First-principles data

| formula | system | functional | remark | result |
|---|---|---|---|---|
| rutile-type TiO2 with 1 Mg and 1 W substituted on the Ti sublattice per 16-formula-unit cell | most stable configuration found, relaxed to zero stress, Fmm2 symmetry | GGA-PBEsol | not checked against measurements | lowest zone-center optical phonon frequency of the 48-atom cell without LO-TO splitting 34 cm⁻¹; frequency of the highest zone-center optical mode (48 atoms per cell, no LO/TO splitting) 857 cm⁻¹ |
| perovskite-type CaTiO3 in which barium replaces 2 of the calcium atoms and hafnium replaces 2 of the titanium atoms in 8 formula units | one SQS, stress-free, space group Cc | GGA-PBEsol | not checked against measurements | lowest zone-center optical phonon frequency of the 40-atom cell without LO-TO splitting 77 cm⁻¹; frequency of the highest zone-center optical mode (40 atoms per cell, no LO/TO splitting) 817 cm⁻¹ |
| perovskite BaZrO3:Mg,Ta (1 Mg_Zr + 2 Ta_Zr per 8 f.u.) | lowest in energy of the arrangements tried, relaxed to σ_ij = 0, P4/m space group | GGA-PBEsol | not checked against measurements | lowest zone-center optical phonon frequency of the 40-atom cell without LO-TO splitting 46 cm⁻¹; frequency of the highest zone-center optical mode (40 atoms per cell, no LO/TO splitting) 810 cm⁻¹ |
| perovskite-type BaTiO3 in which yttrium replaces 2 of the barium atoms and aluminum replaces 2 of the titanium atoms in 8 formula units | one SQS supercell relaxed to zero stress, Cm symmetry | GGA-PBEsol | not checked against measurements; its symmetry isn't settled; a negative frequency is imaginary | lowest zone-center optical phonon frequency of the 40-atom cell without LO-TO splitting -21 cm⁻¹; frequency of the highest zone-center optical mode (40 atoms per cell, no LO/TO splitting) 803 cm⁻¹ |